Computed values

crystal	system	method	remark	result
V_N + F near the Al$_{2}$SiO$_{5}$/GaN(0001) interface	d = 0.8 Å into GaN, interface 2: N-polar GaN(000$\bar{1}$)/Al$_{2}$SiO$_{5}$	HSE06 hybrid DFT	one site in one model; one charge is only metastable; includes a wider rearrangement of the stack; this method missed its lab check	thermodynamic charge transition level ε(+2/+1) referenced to the GaN valence band maximum 3.64 eV
N replacing O near the interface of SiO$_{2}$ on the polar GaN surfaces	interface 1, GaN (0001) (Ga face)/amorphous SiO$_{2}$, d = 1.3 Å into the SiO$_{2}$, site bonded to 1 Ga + 1 Si atoms	HISS	one site in one model; a metastable level in HSE06; includes a wider rearrangement of the stack; the same calculation in HSE06 missed its lab check	thermodynamic charge transition level ε(+2/+1) referenced to the GaN valence band maximum 0.89 eV
O vacancy with added H and F near the interface of Al2O3 on GaN(0001)	0.8 Å from the Ga-face GaN (0001) interface (interface 1) into the amorphous Al$_{2}$O$_{3}$	HSE06 hybrid DFT	one site in one model; this method missed its lab check	thermodynamic charge transition level ε(+2/0) referenced to the GaN valence band maximum 2.38 eV
gallium vacancy near the heterointerface of pseudomorphic Al$_{0.5}$Ga$_{0.5}$N grown on GaN(0001)	depth 4.2 Å in GaN, interface 2 = N-polar (000$\bar{1}$) GaN meeting Al$_{0.5}$Ga$_{0.5}$N, 4 N nearest neighbours	HSE06 hybrid DFT	one site in one model; a metastable level; a broken-symmetry spin state; this method missed its lab check	thermodynamic charge transition level ε(+1/0) referenced to the GaN valence band maximum 0.70 eV; E$_{CBM}$(GaN) − ε(+1/0) 2.51 eV; thermodynamic charge transition level ε(+1/0) referenced to the Al$_{0.5}$Ga$_{0.5}$N valence band maximum 0.96 eV; E$_{CBM}$(Al$_{0.5}$Ga$_{0.5}$N) − ε(+1/0) 3.19 eV
O on N's site with added H near the interface of pseudomorphic Al0.25Ga0.75N on GaN(0001)	d = 4.2 Å into GaN, interface 1: Ga-polar GaN(0001)/Al$_{0.25}$Ga$_{0.75}$N	HISS	one site in one model; the passivant doesn't stay bonded at the defect; the same calculation in HSE06 missed its lab check	thermodynamic charge transition level ε(+2/0) referenced to the GaN valence band maximum 2.76 eV
an N dangling bond (backed by two Si) with added F near the interface of Si3N4 on the polar faces of GaN	5.4 Å into the amorphous Si3N4 from interface 1, the Ga face, (0001), of GaN against Si3N4	TASK	one site in one model; a lower structure may be missing; the passivant doesn't stay bonded at the defect; the defect moves or rebonds away from this site; the same calculation in HSE06 missed its lab check	thermodynamic charge transition level ε(-1/-2) referenced to the GaN valence band maximum 2.27 eV
interstitial H near the HfO$_{2}$/GaN(0001) interface	1.2 Å into the GaN from interface 1, the Ga face, (0001), of GaN against HfO2, bonded to 1 N at charge +1, bonded to 1 Ga + 1 Hf at charge -1	r2SCAN meta-GGA	one site in one model; a metastable level in HSE06; includes a wider rearrangement of the stack; the H stays a proton, with its electrons on the stack's own atoms; the same calculation in HSE06 missed its lab check	thermodynamic charge transition level ε(+1/0) referenced to the GaN valence band maximum 2.28 eV